| formula | space group | case | functional | remark | result |
|---|---|---|---|---|---|
| MFM capacitor at V = 0 (film: Pca21 Hf0.5Zr0.5O2 (111), both electrodes: Ru (0001)) | - | 6 cation planes thick, ordered alloy, hcp Ru strained to fit the film, abrupt single-domain model, polarization counted from cubic fluorite, with W in place of the metal of the electrode's first plane at its top interface, at the top electrode | LDA on r2SCAN+rVV10 geometries | the same calculation in r2SCAN+rVV10 missed its lab check; includes any change in the interface's bonding | change in the electron barrier on polarization switching (pointing away from the electrode minus toward it) 0.25 eV |
| rhodium silicide (RhSi) | Pnma | Cl(i), a further low-energy defect structure, host Si dislodged to an off-lattice position by Cl taking its site, 6 Rh and 1 Si around the Cl atom, which lies 0.48 Å from the closest ideal Si site | r2SCAN | rough, from a coarse k-mesh | relaxation volume 20.6 Å³ |
| amorphous ternary oxide containing indium and gallium in a mole ratio of 3 to 1 | - | Ga atom (bonded to 4 O; 2.36 Å from the defect) at interstitial H (charge -1; as a hydroxyl; nearest metals Ga at 2.4 Å, In at 2.4 Å, In at 2.5 Å, In at 2.7 Å and In at 3.5 Å) | r2SCAN | such values missed their lab check; a learned potential made the glass; metals trap two of the electrons, and in HSE06 such forms are almost never as stable as charge +1; includes a lasting rearrangement of the glass | quadrupole coupling C_Q of ⁷¹Ga 25.0 MHz; field-gradient asymmetry η 0.22 |
| Si2H6 adsorbed on fluorinated β-Ga2O3(010), with 2.9 terminal F and 8.7 bridging F per nm² | - | coverage 0.73 per nm², reacted: split into SiH2F (with F from the surface, on O) and SiH4 (unbound), 1 Si-H and 1 Si-Si bonds opened and 1 Si-H bond formed | r2SCAN+rVV10 | not checked against measurements; the surface is metastable, as it has a lower form; other products may be lower | reactive adsorption energy from the gas (negative if exothermic) -1.11 eV |
| 4-atom Mg cluster on bare NiSi(010) (Pnma setting, b the shortest axis) | - | - | r2SCAN+rVV10 | the thin slab distorts; the surface is metastable, as it has a lower form; this method missed its lab check; reactions weren't searched for, so a lower one may exist | energy of a form that breaks surface bonds, relative to the lowest intact form 0.03 eV |
| the reaction SiCl3N(CH3)2* → SiCl2N(CH3)2* + Cl* on Si-terminated HfSi(210) (axes b < c < a) | - | - | harmonic transition-state theory on optB88-vdW//rev-vdW-DF2 | the same calculation in rev-vdW-DF2 missed its lab check on barriers | log10 of the forward rate constant in s⁻¹ (200 °C) 10.8; log10 of the forward rate constant in s⁻¹ (300 °C) 11.0; log10 of the forward rate constant in s⁻¹ (400 °C) 11.2; log10 of the backward rate constant in s⁻¹ (300 °C, per site at unit coverages) -7.2; log10 of the reaction probability per collision from the gas (300 °C) 0.0 |
| heavily Cd-doped InAlP2 (P-4m2) with 6.25% substitution on the In sublattice (6.8×10²⁰ cm⁻³) | - | chemically ordered alloy, periodic neutral impurities, r2SCAN lattice of the undoped host, spin-orbit coupling neglected | HSE06 on r2SCAN geometries | this method missed its lab check | optical effective mass along c (undoped host with as many holes in rigid bands) 0.710 m_e; optical effective mass perpendicular to c (undoped host with as many holes in rigid bands) 0.606 m_e |
| bare ruthenium (0001) substrate | - | band of the bend of CH bonded to two C (mixed with the bend of CH bonded to two C and Ru; one mode per cell) at the reacting site before the step C5H5* + H* → CpH (earlier: CpH dissociates at a bond to H), in-plane cell area of 1.0 nm² | rev-vdW-DF2 | such values missed their lab check in r2SCAN+rVV10 | harmonic wavenumber 862 cm-1 |
| amorphous ternary oxide containing gallium and zinc in a mole ratio of 1 to 2 | - | O atom (of a hydroxyl; neighbours Ga at 1.92 Å (which has 4 O), Zn at 2.01 Å (4 O), Zn at 2.28 Å (5 O); H at 1.025 Å; 1.02 Å from the defect) at interstitial H (charge +1; as a hydroxyl; nearest metals Ga at 2.2 Å, Ga at 2.4 Å, Zn at 2.5 Å, Zn at 2.7 Å and Zn at 2.9 Å), broadened by 1 eV, energy scale aligned to the experimental peak of ZnO | r2SCAN with a full core hole | such values missed their lab check; a learned potential made the glass | onset of the O K-edge absorption (where the cross-section reaches 0.25 Mb) 533.71 eV; centroid of the O K-edge absorption (over 528 to 548 eV) 539.77 eV; peak energy of the O K-edge absorption (the only peak) 539.0 eV |
| regular Si-Si bond with added NH near the interface of Si4O5N2 on Si(001) | - | 0.1 Å from interface 2 on the amorphous Si4O5N2 side | r2SCAN | one site in one model; one charge is only metastable; a lower structure may be missing; the passivant doesn't stay bonded at the defect; the defect moves or rebonds away from this site; the same calculation in HSE06 missed its lab check | transition level above valence band of Si (+2/0) -0.75 eV; transition level above valence band of Si (+1/0) -1.44 eV |
| unsupported 5-cation-layer (111) slab cleaved from ferroelectric o-Hf0.5Zr0.5O2 (Pca21) | - | polar c axis, alternating Hf/Zr planes, 2 × (O → NH) per 45 Å² surface cell on each side | r2SCAN+rVV10 | not checked against measurements; includes the effect of the field from its faces' net charge | excess stress per face along the cell's 7.14 Å edge (positive if tensile) 2.55 N/m; excess stress per face perpendicular to the cell's 7.14 Å edge (positive if tensile) 3.33 N/m; magnitude of the shear excess stress per face along the cell's 7.14 Å edge 0.24 N/m |
| periclase (magnesium oxide) | - | Ti(Mg), M_tot = 1 μ_B at q = +1, M_tot = 2 μ_B at q = 0 | HISS | this method missed its lab check | transition level above valence band (+1/0) 5.45 eV; transition level below conduction band (+1/0) 2.36 eV |
| amorphous ternary oxide containing indium and gallium in a mole ratio of 1 to 2 | - | O atom (bonded to 1 In and 3 Ga; 3.64 Å from the defect) at an O vacancy holding two H (charge 0; as two H on metals; the missing O was bonded to 1 In and 2 Ga; nearest metals Ga at 2.0 Å, Ga at 2.2 Å, In at 2.3 Å, Ga at 2.8 Å and Ga at 3.5 Å) | HSE06 on r2SCAN geometries | such values missed their lab check; a learned potential made the glass | quadrupole coupling C_Q of ¹⁷O 1.18 MHz |
| protolytic elimination of HCl from SnCl2 + CH3CH2OH to form Sn(CH3CH2O)Cl in the gas phase | - | - | collision-limit rate theory on ωB97M-V//ωB97X-D3(BJ) | this method missed its lab check on rates; no saddle was found, and the real rate may be far lower | log10 of an upper bound on the reaction probability per collision (100 °C, high-pressure limit) -7.6; log10 of an upper bound on the reaction probability per collision (200 °C, high-pressure limit) -6.3; log10 of an upper bound on the reaction probability per collision (300 °C, high-pressure limit) -5.4; log10 of an upper bound on the reaction probability per collision (400 °C, high-pressure limit) -4.8 |
| amorphous In-Ga-Zn-O (In:Ga:Zn = 10:1:1) | - | O atom (bonded to 3 In and 1 Ga; 2.55 Å from the defect) at an O vacancy with one H 3.3 Å away (charge -1; as H on metal; the missing O was bonded to 2 Ga and 1 Zn; the metals nearest to the vacant site are Ga at 1.6 Å, In at 2.0 Å, Ga at 2.2 Å, Zn at 3.3 Å and In at 3.7 Å) | r2SCAN | such values missed their lab check; a learned potential made the glass; it may ionize in a larger cell; metals trap two of the electrons, and in HSE06 such forms are almost never as stable as charge +1; includes a lasting rearrangement of the glass | quadrupole coupling C_Q of ¹⁷O 3.75 MHz; field-gradient asymmetry η 0.67 |
| Si on C's site near the interface of nitrided SiO2 on 4H-SiC(11-20) | - | 2.1 Å into the 4H-SiC from interface 2, at a site bonded to 4 Si | TASK | one site in one model; shallow levels aren't counted | stable charge across the gap of 4H-SiC 0.00 e |